Task: estimate the DFT (r2SCAN) result for an O atom (bonded to 1 In and 2 Ga; 2.64 Å from the defect) at interstitial H (charge -1; as H on metal; nearest metals Zn at 1.6 Å, Zn at 1.7 Å, Ga at 2.5 Å, Ga at 2.8 Å and In at 3.5 Å) in amorphous form of InGaZnO4 (remark: not checked against measurements; a learned potential made the glass; usually not the lowest form at this charge; includes a lasting rearrangement of the glass; without the cell's charged background, about 0.2 eV higher per unit of positive charge; with the core hole its sign may differ).
Answer: ΔEB(O 1s, initial state) with respect to the pristine-film O average 0.26 eV and initial-state chemical shift of the O 1s XPS binding energy from the same atom's defect-free value -0.07 eV